DFT results

According to r2SCAN+rVV10, Zr₃La₂Na₂O₁₀ [I4/mmm, no. 139] (external pressure of 2 GPa) has a hole effective mass (harmonic mean over directions) of 1.384 m0.
According to GGA-PBEsol, a sheet of In2GaSe4 (+3% biaxial strain in its plane) has a density of states N(E) averaged over approximately EF ± 0.2 eV of 0.413 states/eV per atom, an E_strain of 10.63 meV per atom and a mean normal membrane stress (tension positive) of 2.727 N/m.
At the DFT-LDA level, L11 PtPd ([112̄0], [0001] shear strain component = +1.5%) shows a density of states N(E) averaged over approximately EF ± 0.2 eV of 1.784 states/eV per atom, a mean Fermi velocity ⟨vF⟩ of 3.598 10⁵ m/s, an E_strain of 0.565 meV per atom and a shear stress σs of 0.848 GPa.
According to PBE+U, V2Se2O11 [C2/c] has a magnetic moment per atom of 0.00 Bohr magnetons per atom.